Cr at the Σ19 (116)[1-10] symmetric tilt grain boundary in bcc Mo, solute coverage of one atom per 0.61 nm² / PBEsol (remark: the same calculation in r2SCAN missed its lab check) / segregation energy at the most stable site, relative to a substitutional site in bulk Mo (negative = favorable segregation): -0.98 eV